compound	case	functional	remark	reaction enthalpy at 298 K [eV]
reaction Ir(EtCp)(chd)(g) + 9/2 CH3CH2OH(g) → Ir(s) + 9/2 CH3CHO(g) + 13/2 C2H4(g)	chd: 1,3-cyclohexadiene	ωB97M(2) with measured sublimation enthalpies	the same calculation in ωB97M-V missed its lab check	5.73
reaction Ru(PhEt)(chd)(g) + 22 O3(g) → Ru(s) + C6H6(g) + 8 CO2(g) + 22 O2(g) + 6 H2O(g)	PhEt: ethylbenzene, chd: 1,3-cyclohexadiene	ωB97M(2) with measured sublimation enthalpies	the same calculation in ωB97M-V missed its lab check	-88.25
the reaction Mo(PhEt)2(g) + 32/3 O3(g) → Mo(s) + 16 CO2(g) + 10 H2(g)	PhEt: ethylbenzene	CCSD(T) with measured sublimation enthalpies	-	-83.45
reaction Ti(CH3)2Cp2(g) + 3 Al(CH3)3(g) → Al3Ti(s) + 21/5 CpH(g) + 89/10 H2(g)	-	CCSD(T) with measured sublimation enthalpies and rev-vdW-DF2's formation energy of the solid	-	5.68
overall reaction 2 Ru(CO)5(g) + 3 SiH3N(CH3)2(g) → Ru2Si3(s) + 3 CH3NCH2(g) + 10 CO(g) + 6 H2(g)	-	ωB97M-V with measured sublimation enthalpies and rev-vdW-DF2's formation energy of the solid	this method missed its lab check	3.63
the reaction MoF5(g) + 13/4 SiH3N(CH3)2(g) → MoSi2(s) + 5/4 SiF4(g) + 13/4 CH3NCH2(g) + 13/2 H2(g)	-	ωB97M-V with measured sublimation enthalpies and rev-vdW-DF2's formation energy of the solid	this method missed its lab check	-4.43
reaction Rh(CH2CHCH2)(CO)2(g) + 21/2 H2O2(g) → Rh(s) + 5 CO2(g) + 13 H2O(g)	-	ωB97M-V with measured sublimation enthalpies	this method missed its lab check	-36.06
the reaction 3 Mo(CO)6(g) + 2 Si2Cl6(g) → Mo3Si(s) + 3 SiCl4(g) + 18 CO(g)	-	ωB97M-V with measured sublimation enthalpies and rev-vdW-DF2's formation energy of the solid	this method missed its lab check	4.81
reaction Ta((CH3)3CN)(N(CH3)2)3(g) + 3 Al(CH3)3(g) → Al3Ta(s) + CH3C(CH2)CH3(g) + 3 CH3NCH2(g) + 5/4 C2H4(g) + HCN(g) + 3/2 H2(g) + 11/2 CH4(g)	-	ωB97M(2) with measured sublimation enthalpies and rev-vdW-DF2's formation energy of the solid	the same calculation in ωB97M-V missed its lab check	3.88
reaction Ti(N(CH3)2)4(g) + 4 SiHCl3(g) → TiSi2(s) + 2 SiCl4(g) + 4 CH3NCH2(g) + 2 H2(g) + 4 HCl(g)	-	CCSD(T) with measured sublimation enthalpies and rev-vdW-DF2's formation energy of the solid	-	7.01
reaction W((CH3)3CN)2(N(CH3)2)2(g) + 2 SiH3CH3(g) → WSi2(s) + 2 CH3C(CH2)CH3(g) + 2 CH3NCH2(g) + 2 HCN(g) + 7 H2(g)	-	ωB97M-V with measured sublimation enthalpies and rev-vdW-DF2's formation energy of the solid	this method missed its lab check	5.64
reaction Pt(CH3)3Cp(g) + 5/2 SiH2Cl2(g) → PtSi(s) + CpH(g) + 3/2 SiCl2(g) + 3/2 C2H4(g) + 5/2 H2(g) + 2 HCl(g)	-	CCSD(T) with measured sublimation enthalpies and rev-vdW-DF2's formation energy of the solid	-	2.13